Calculated properties

crystal  symmetry  functional  result
rhombohedral TlAl(BO₃)₂  R3̄  r2SCAN meta-GGA  B 2p electron count per atom (filled states) 1.0; mean energy of the filled boron 2p states measured from the valence band edge -4.50 eV; O 2p electron count per atom (filled states) 5.0; mean energy of the filled oxygen 2p states measured from the valence band edge -2.84 eV
hexagonal CaLaAg  P6̄2m  r2SCAN meta-GGA  avg. Bader charge (Ca) 1.19 e; avg. Bader charge (La) 0.73 e; avg. Bader charge (Ag) -1.92 e